r2SCAN+rVV10 predicts that BrF4·2HF (space group Pc, monoclinic) has a formation energy of -1.24 eV per atom.

DFT-r2SCAN predicts that Ca1 Ga3 Ni2 (space group Cmcm, orthorhombic) has a formation energy of -0.51 eV per atom.

DFT-r2SCAN predicts that Cu1 Er2 K1 Se4 (space group Cmcm, orthorhombic) has a formation energy of -1.75 eV per atom.

DFT-r2SCAN gives CaSc3Se4 (space group P4/mmm) a formation energy of -1.89 eV per atom.

DFT-r2SCAN predicts that Ba1 Ge5 (space group Imma, orthorhombic) has a formation energy of -0.19 eV per atom.

DFT-r2SCAN predicts that N2 S1 Y4 Zn1 (space group P-6m2, hexagonal) has a formation energy of -1.54 eV per atom.

DFT-r2SCAN gives SrAgRhF6 (space group P312) a formation energy of -2.45 eV per atom.

DFT-r2SCAN predicts that Al3 F12 K1 Rb2 (space group R-3m, rhombohedral) has a formation energy of -3.65 eV per atom.

DFT-r2SCAN gives Au3 In1 Y4 (space group P4/mmm, tetragonal) a formation energy of -0.82 eV per atom.

DFT-r2SCAN gives HfPd4Au4 (space group I4/mmm) a formation energy of -0.46 eV per atom.

DFT-r2SCAN predicts that B8 Fe6 Nb7 (space group P6/m, hexagonal) has a formation energy of -0.54 eV per atom.

r2SCAN+U predicts that F4 Na1 V1 (space group P21/c, monoclinic) has a formation energy of -3.17 eV per atom.